First-principles data

Task: estimate the HSE06 result for As replacing the dangling-bond Si (backed by two Si and one O) near Al2O3 on Si(001) (0.6 Å inside the Si from interface 2, where its bottom (001) surface meets Al2O3) (remark: one site in one model).
Answer: M_tot (spin) for charge state -1 1 Bohr magnetons, nearest-neighbour distance of the As atom (As–Si), q = -1 2.356 Å, intrinsic atomic orbital charge, As atom, q = -1 -0.06 e and maximum Hirshfeld spin moment on a single atom (As), charge state -1 0.64 Bohr magnetons

Q: What does HSE06 give for Si replacing Hf near the interface of an amorphous HfO2 layer on amorphous In3GaZn2O8 (0.2 Å from interface 1 in a-In3GaZn2O8, coordinated by 6 O) (remark: one site in one model)?
A: The M_tot (spin) for charge state +1 is 1 Bohr magnetons, the nearest-neighbour distance of the Si atom (Si–O), q = +1 is 1.597 Å, the intrinsic atomic orbital charge, Si atom, q = +1 is 1.68 e and the maximum Hirshfeld spin moment on a single atom (O), charge state +1 is 0.60 Bohr magnetons.

Task: estimate the HSE06 result for a near-interface H-decorated C_Si defect in the polar-face SiO2/4H-SiC stack (in the 4H-SiC, 3.8 Å away from interface 2 with SiO2, C face (000-1)) (remark: one site in one model).
Answer: M_tot (spin) for charge state -1 0.00 Bohr magnetons

Q: What does HSE06 give for V_O with extra F near the Al2O3-on-4H-SiC(0001) interface (0.8 Å into the amorphous Al2O3 from interface 1, the Si face (0001) of 4H-SiC against Al2O3) (remark: one site in one model)?
A: The M_tot (spin) for charge state -1 is 0.00 Bohr magnetons, the nearest-neighbour distance of the F atom (F–Si), q = -1 is 1.626 Å and the intrinsic atomic orbital charge, F atom, q = -1 is -0.49 e.

Q: What does HSE06-D3(BJ) on r²SCAN+rVV10 geometries give for one N atom on free-standing monolayer h-BN with a single B vacancy whose 3 rim atoms are replaced by O (at its deepest site) (remark: bonds of the sheet break open; a lower state that displaces an atom of the sheet isn't counted)?
A: The M_tot (spin) is 1 Bohr magnetons and the calculated Γ–Γ electronic gap with 71 membrane atoms per supercell is 3.21 eV.

Q: What does HSE06 give for an O vacancy near the o-HfO2(100)/a-SiO2 interface (3.3 Å from interface 2 in a-SiO2, coordinated by 2 Si) (remark: one site in one model)?
A: The M_tot (spin) for charge state +1 is 1 Bohr magnetons, the shortest distance between Si atoms on opposite sides of the vacancy, charge state +1 is 2.97 Å and the maximum Hirshfeld spin moment on a single atom (Si), charge state +1 is 0.33 Bohr magnetons.

Q: What does HSE06 give for oxygen vacancy near the SiO2/Si(111) interface (0.6 Å from interface 1 in a-SiO2, coordinated by 2 Si) (remark: one site in one model)?
A: The M_tot (spin) for charge state +2 is 0.00 Bohr magnetons and the shortest distance between Si atoms on opposite sides of the vacancy, charge state +2 is 4.32 Å.

Q: What does HSE06 give for a vacancy on the Si site near the interface of the HfO2/SiO2 layers on Si(110) (in Si, d = 2.8 Å from interface 1 (top Si(110) face/SiO2), site CN = 4 (Si)) (remark: one site in one model)?
A: The M_tot (spin) for charge state -2 is 0.00 Bohr magnetons and the shortest distance between Si atoms on opposite sides of the vacancy, charge state -2 is 2.55 Å.

Q: What does RPBE-D3(0) on r²SCAN+rVV10 geometries give for one H atom on suspended single-layer 1H-MoS2 with one upper-face S replaced by O (at the saddle point for passage through the sheet)?
A: The M_tot (spin) is 1 Bohr magnetons.

Task: estimate the HSE06 result for gallium on the silicon site near the interface of Si3N4 on polar-face GaN (amorphous Si3N4 on GaN(0001) (Ga face), interface no. 1, 1.7 Å from the interface into the Si3N4, site with 4 N nearest neighbours) (remark: one site in one model).
Answer: M_tot (spin) for charge state -1 0.00 Bohr magnetons, nearest-neighbour distance of the Ga atom (Ga–N), q = -1 1.869 Å and intrinsic atomic orbital charge, Ga atom, q = -1 0.87 e

Q: What does HSE06 give for an N vacancy with added H near the interface of Si3N4 on the polar faces of Al0.25Ga0.75N (1.4 Å into amorphous Si3N4 from interface 2 (N face, (000-1), of Al0.25Ga0.75N)) (remark: one site in one model)?
A: The M_tot (spin) for charge state 0 is 0.00 Bohr magnetons, the nearest-neighbour distance of the H atom (H–Si), q = 0 is 1.472 Å and the intrinsic atomic orbital charge, H atom, q = 0 is -0.21 e.

Q: What does HSE06 give for interstitial oxygen near the interfaces of SiO2 with the two polar faces of GaN (5.1 Å into the GaN from interface 2, the N face, (000-1), of GaN against SiO2, bonded to 4 Ga at charge +2, bonded to 3 Ga at charge -2) (remark: one site in one model)?
A: The M_tot (spin) for charge state -2 is 0.00 Bohr magnetons, the nearest-neighbour distance of the O atom (O–Ga), q = -2 is 1.870 Å and the intrinsic atomic orbital charge, O atom, q = -2 is -0.84 e.

Q: What does RPBE-D3(0) on r²SCAN+rVV10 geometries give for one F atom on free-standing graphene with a four-atom hole (one C and its three neighbours) whose 6 rim atoms each carry one H (where it lands)?
A: The M_tot (spin) is 1 Bohr magnetons.

Q: What does rev-vdW-DF2 on r²SCAN+rVV10 geometries give for an isolated O2 molecule on free-standing graphene with a di-vacancy rimmed by 4 substitutional O atoms (physisorbed)?
A: The M_tot (spin) is 1.96 Bohr magnetons.

Task: estimate the HSE06 result for Ta on Hf's site beside a vacancy of S in free-standing monolayer 1T-HfS2 (remark: the spin is unsure; such sites, shapes and spins missed their lab check).
Answer: net magnetic moment from spin at q = -1 0.0 Bohr magnetons

Task: estimate the HSE06 result for a Si vacancy near the interface of Si2N2O on Si(001) (2.1 Å into the Si from interface 2, at a site bonded to 4 Si) (remark: one site in one model).
Answer: M_tot (spin) for charge state +1 1 Bohr magnetons, shortest distance between Si atoms on opposite sides of the vacancy, charge state +1 2.55 Å and maximum Hirshfeld spin moment on a single atom (Si), charge state +1 0.48 Bohr magnetons

Task: estimate the HSE06 result for V_In near the interface of coherently strained In0.5Ga0.5As on InP(001) (depth 2.2 Å in In0.5Ga0.5As from interface 1, 4 As nearest neighbours) (remark: one site in one model; a broken-symmetry spin state).
Answer: M_tot (spin) for charge state -1 0.00 Bohr magnetons, shortest distance between As atoms on opposite sides of the vacancy, charge state -1 3.70 Å and maximum Hirshfeld spin moment on a single atom (As), charge state -1 -0.49 Bohr magnetons

Task: estimate the HSE06+D3(BJ) result for an O vacancy in the near-interface region of amorphous SiO2 on a single MoS2 layer (6.1 Å from interface 1 in a-SiO2, coordinated by 2 Si) (remark: one site in one model).
Answer: M_tot (spin) for charge state 0 0.00 Bohr magnetons and shortest distance between Si atoms on opposite sides of the vacancy, charge state 0 2.42 Å

Task: estimate the HSE06 result for carbon substituting for oxygen together with added hydrogen near the amorphous Al2O3/amorphous In3GaZn2O8 interface (2.3 Å deep in a-In3GaZn2O8, measured from interface 1) (remark: one site in one model; its depth differs with its charge).
Answer: M_tot (spin) for charge state +2 1 Bohr magnetons and maximum Hirshfeld spin moment on a single atom (Zn), charge state +2 0.21 Bohr magnetons

Q: What does HSE06 give for Se-substitutional Hf in freestanding ML 2H-MoSe2 (remark: such sites, shapes and spins missed their lab check)?
A: The net magnetic moment from spin at q = -1 is 1 Bohr magnetons, the separation between the Hf atom and its closest neighbour, Mo, for q = -1 is 2.63 Å and the Bader charge of the Hf atom in charge state -1 is 1.34 e.

Q: What does HSE06 give for interstitial H in the near-interface region of the HfO2/In-terminated InAs(001) system (0.8 Å into the amorphous HfO2 from interface 1, the upper cation-terminated (001) face of InAs against HfO2, bonded to 1 O at charge +1, bonded to 1 Hf + 1 In at charge -1) (remark: one site in one model)?
A: The M_tot (spin) for charge state -1 is 0.00 Bohr magnetons, the nearest-neighbour distance of the H atom (H–In), q = -1 is 1.818 Å and the intrinsic atomic orbital charge, H atom, q = -1 is -0.22 e.

Task: estimate the HSE06 result for O_i near the SiO2/Si0.75Ge0.25(110) interface, Si0.75Ge0.25 coherently strained to Si (Si0.75Ge0.25, 1.8 Å from interface 1, bonding to Si: 2 at charge 0, 2 at charge -2) (remark: one site in one model).
Answer: M_tot (spin) for charge state -1 1 Bohr magnetons, nearest-neighbour distance of the O atom (O–Si), q = -1 1.607 Å, intrinsic atomic orbital charge, O atom, q = -1 -0.93 e and maximum Hirshfeld spin moment on a single atom (Si), charge state -1 0.48 Bohr magnetons

Q: What does HSE06 give for near-interfacial O_i defect in an a-SiO2/a-InGaZnO4 stack (within amorphous InGaZnO4 at 5.7 Å from interface 1, bonding changes from 1 In + 1 O + 1 Zn at charge +2 to 2 Ga + 1 In + 1 Zn at charge -2) (remark: one site in one model; its depth differs with its charge)?
A: The M_tot (spin) for charge state +1 is 1 Bohr magnetons, the nearest-neighbour distance of the O atom (O–O), q = +1 is 1.303 Å, the intrinsic atomic orbital charge, O atom, q = +1 is -0.35 e and the maximum Hirshfeld spin moment on a single atom (O), charge state +1 is 0.49 Bohr magnetons.

Task: estimate the HSE06 result for oxygen vacancy near the GeO2/Ge(001) interface (0.9 Å from interface 2 in a-GeO2, coordinated by 2 Ge) (remark: one site in one model).
Answer: M_tot (spin) for charge state -2 0.00 Bohr magnetons and shortest distance between Ge atoms on opposite sides of the vacancy, charge state -2 4.35 Å

Q: What does HSE06+D3(BJ) give for V_O+H near the a-Al2O3/SnO(001) interface (2.7 Å from interface 1 on the SnO side) (remark: one site in one model; its depth differs with its charge)?
A: The M_tot (spin) for charge state -1 is 0.00 Bohr magnetons, the nearest-neighbour distance of the H atom (H–Sn), q = -1 is 1.857 Å and the intrinsic atomic orbital charge, H atom, q = -1 is -0.22 e.

Q: What does rev-vdW-DF2 on r²SCAN+rVV10 geometries give for one B atom on free-standing monolayer h-BN with a 21.8° tilt boundary of pentagons and heptagons, with B-B bonds (as landed from above on the face-asymmetric relaxed defect (upper side defined)) (remark: bonds of the sheet break open)?
A: The M_tot (spin) is 1 Bohr magnetons.

Q: What does HSE06 give for a vacant oxygen site near the boundary between amorphous SiO2 and the (010) face of β-phase Ga2O3 (5.8 Å from interface 1 in a-SiO2, coordinated by 2 Si) (remark: one site in one model)?
A: The M_tot (spin) for charge state +1 is 1 Bohr magnetons, the shortest distance between Si atoms on opposite sides of the vacancy, charge state +1 is 3.70 Å and the maximum Hirshfeld spin moment on a single atom (Si), charge state +1 is 0.65 Bohr magnetons.

Q: What does HSE06 give for an O vacancy near the interface of orthorhombic Hf0.5Zr0.5O2(100) on amorphous Al2O3 (1.3 Å into the amorphous Al2O3 from interface 1, at a site bonded to 3 Al) (remark: one site in one model)?
A: The M_tot (spin) for charge state +2 is 0.00 Bohr magnetons and the shortest distance between Al atoms on opposite sides of the vacancy, charge state +2 is 3.19 Å.